Simulation summary

borophosphosilicate glass (Si28B6P4O75, B:P:Si = 3:2:14), reaction Si-O + CH3OH → Si-OCH3 + H-O of one molecule with one Si-O bond, one 1.62 Å bond taken as typical, in a 143° Si–O–Si linkage with 4 O on the attacked Si and 2 Si on the leaving-group O, reactant state with the molecule nearby by r2SCAN+rVV10 (remark: the glass is a bond-switching model) => Bader charge on the attacked Si atom 3.28 e, Bader charge on the leaving O atom -1.63 e, q_Bader(O of the molecule) -1.17 e, AIM charge on the hydrogen atom being transferred 0.61 e
Si4O5N2 in the amorphous state, reaction Si-O + H2 → Si-H + H-O of one molecule with one Si-O bond, in the product formed at one typical bond 1.62 Å long, which had 3 O and 1 N around the attacked silicon and 2 Si around the outgoing oxygen at 124° to the bond by r2SCAN+rVV10 (remark: a learned potential made the glass; the attacked bond doesn't fully break) => Bader charge on the attacked Si atom 3.12 e, Bader charge on the leaving O atom -1.48 e, QTAIM charge of the molecule's attacking H atom -0.67 e, AIM charge on the hydrogen atom being transferred 0.66 e
porous organosilicate glass (SiCOH) with two methyl groups to three Si (modelled as Si27C18O45H54), reaction Si-CH3 + H2S → Si-SH + CH4 of one molecule with one Si-CH3 bond, at one 1.84 Å bond picked for a low product, with the attacked Si bonded to 3 O and 1 C, and the leaving C to 3 H and 1 Si at angles of 109°, 111° and 113° to the bond, with the molecule beside it, before it reacts by r2SCAN+rVV10 (remark: the glass is a bond-switching model) => Bader charge on the attacked Si atom 3.15 e, Bader charge on the leaving C atom -0.72 e, q_Bader(S of the molecule) 0.01 e, AIM charge on the hydrogen atom being transferred -0.01 e
Hf2Si2O5N2 in the amorphous state, reaction Si-O + NH3 → Si-NH2 + H-O of one molecule with one Si-O bond, at one 1.6 Å bond picked as typical, with the attacked Si bonded to 2 O and 2 N, and the leaving O to 1 Si and 2 Hf at angles of 94° and 154° to the bond, with the molecule beside it, before it reacts by r2SCAN+rVV10 (remark: a learned potential made the glass; other bonds change too) => Bader charge on the attacked Si atom 3.17 e, Bader charge on the leaving O atom -1.51 e, q_Bader(N of the molecule) -1.27 e, AIM charge on the hydrogen atom being transferred 0.46 e
a-SiO2 (1 OH per 6 Si, Si36O75H6 supercell), reaction Si-OH + H2S → Si-SH + H2O of one molecule with one Si-OH bond, at one 1.61 Å bond picked as typical, with the attacked Si bonded to 4 O, and the leaving O to 1 H and 1 Si at an angle of 117° to the bond, at the transition state by r2SCAN+rVV10 (remark: the glass is a bond-switching model; the highest of 2 saddles; a higher saddle may lie on the way) => Bader charge on the attacked Si atom 3.12 e, Bader charge on the leaving O atom -1.29 e, q_Bader(S of the molecule) -0.55 e, AIM charge on the hydrogen atom being transferred 0.62 e
low-density amorphous SiO2 network, reaction Si-O + H2 → Si-H + H-O of one molecule with one Si-O bond, one 1.62 Å bond taken as typical, in a 129° Si–O–Si linkage with 4 O on the attacked Si and 2 Si on the leaving-group O, reactant state with the molecule nearby by r2SCAN+rVV10 (remark: the glass is a bond-switching model) => Bader charge on the attacked Si atom 3.26 e, Bader charge on the leaving O atom -1.62 e, QTAIM charge of the molecule's attacking H atom 0.01 e, AIM charge on the hydrogen atom being transferred -0.01 e
non-crystalline SiC hydrogenated to 42 at.% H (cell formula Si40C44H60), reaction Si-C + HCl → Si-Cl + H-C of one molecule with one Si-C bond, typical Si–C bond of 1.88 Å, with 4 C around the attacked Si and 2 H plus 2 Si on the leaving C, at angles of 107°, 108° and 111° to the bond, after reaction by r2SCAN+rVV10 (remark: the glass is a bond-switching model) => Bader charge on the attacked Si atom 2.74 e, Bader charge on the leaving C atom -0.66 e, q_Bader(Cl of the molecule) -0.77 e, AIM charge on the hydrogen atom being transferred -0.02 e
hydrogenated amorphous Si network (H12Si108) in which 10% of the atoms are H, reaction Si-H + CH3OH → Si-OCH3 + H2 of one molecule with one Si-H bond, at one 1.5 Å bond picked as typical, with the attacked Si bonded to H at 1.50, Si at 2.33, Si at 2.35 and Si at 2.48 Å, and the leaving H to 1 Si, with the molecule beside it, before it reacts by r2SCAN+rVV10 (remark: a learned potential made the glass) => Bader charge on the attacked Si atom 0.61 e, Bader charge on the leaving H atom -0.62 e, q_Bader(O of the molecule) -1.18 e, AIM charge on the hydrogen atom being transferred 0.60 e
ZrSiO4 in the amorphous state, reaction Si-O + NH3 → Si-NH2 + H-O of one molecule with one Si-O bond, after reaction, 1.64 Å bond chosen as representative, attacked SiO_4 site, leaving O bound to 1 Si and 2 Zr at 113° and 132° to the reacting bond by r2SCAN+rVV10 (remark: a learned potential made the glass; other bonds change too) => Bader charge on the attacked Si atom 3.21 e, Bader charge on the leaving O atom -1.31 e, q_Bader(N of the molecule) -1.55 e, AIM charge on the hydrogen atom being transferred 0.62 e
amorphous silicon oxycarbide with 9% C and no H (modelled as Si42C10O64), reaction Si-C + H2S → Si-SH + H-C of one molecule with one Si-C bond, at one 1.93 Å bond picked as typical, with the attacked Si bonded to 2 O and 2 C, and the leaving C to 4 Si at angles of 108°, 111° and 127° to the bond, at the transition state by r2SCAN+rVV10 (remark: the glass is a bond-switching model) => Bader charge on the attacked Si atom 2.85 e, Bader charge on the leaving C atom -2.62 e, q_Bader(S of the molecule) 0.05 e, AIM charge on the hydrogen atom being transferred -0.06 e
amorphous SiOₓ with x = 1.5 (modelled as Si44O66), reaction Si-Si + HCl → Si-Cl + H-Si of one molecule with one Si-Si bond, at one 2.38 Å bond picked for a low transition state, with the attacked Si bonded to 3 O and 1 Si, and the leaving Si to 2 O and 2 Si at angles of 108°, 108° and 115° to the bond, in the product by r2SCAN+rVV10 (remark: the glass is a bond-switching model) => Bader charge on the attacked Si atom 3.21 e, Bader charge on the leaving Si atom 2.47 e, q_Bader(Cl of the molecule) -0.76 e, AIM charge on the hydrogen atom being transferred -0.67 e
Zn2SiO4 in the amorphous state, reaction Si-O + CH3OH → Si-OCH3 + H-O of one molecule with one Si-O bond, molecule placed beside a representative 1.66 Å Si–O bond prior to reaction, attacked Si with 4 O neighbours, leaving O with 2 Si and 1 Zn at 120°, 121° to the bond by r2SCAN+rVV10 (remark: a learned potential made the glass; other bonds change too) => Bader charge on the attacked Si atom 3.22 e, Bader charge on the leaving O atom -1.63 e, q_Bader(O of the molecule) -1.26 e, AIM charge on the hydrogen atom being transferred 0.65 e